According to DFT-r2SCAN, the Y(Al)–H(i) pair in wurtzite aluminum nitride (space group P63mc) (charge +1, Cs symmetry, local vibrational mode: the 4th highest of 4, mostly of atoms other than the defect's H, in a phonon gap) (remark: its lab check passed, but had no case like this) has a harmonic wavenumber of 602 1/cm, a harmonic frequency with the defect's H replaced by D of 593 1/cm and a harmonic frequency ω with nitrogen-15 substituted for one nitrogen-14 atom at a distance of 1.02 Å from the defect's hydrogen of 593 1/cm.

At the DFT-r2SCAN level, a regular Ge-Ge bond with added 2 F near the interface of GeO2 on Ge(001) (d_int = 1.1 Å (in Ge, from interface #1)) (remark: one site in one model; one charge is only metastable; includes a wider rearrangement of the stack; the same calculation in HSE06 missed its lab check) shows an energy of the +2/+1 charge transition level above the valence-band maximum of germanium of -0.30 eV, an energy of the +2/0 charge transition level above the valence-band maximum of germanium of -0.77 eV and an energy of the +1/0 charge transition level above the valence-band maximum of germanium of -1.25 eV.

At the LAK ΔSCF on r2SCAN geometries level, an In atom (neighbours O at 1.98, 2.05, 2.13 and 2.14 Å; nearest metal Zn at 3.18 Å) in amorphous In-Zn oxide (In:Zn = 1:5) (defect-free, quenched sample 5) (remark: not checked against measurements; a learned potential made the glass) shows an In 3d chemical shift in binding energy, referenced to the average of all In sites in the defect-free film of 0.21 eV.

At the binary-encounter-Bethe (BEB) theory on G0W0 levels//ωB97X-D3(BJ) level, gaseous GaF3(NCMe) (name: (acetonitrile)trifluorogallium) (remark: not checked against measurements) shows an incident electron energy at maximum ionization cross section of 102 eV.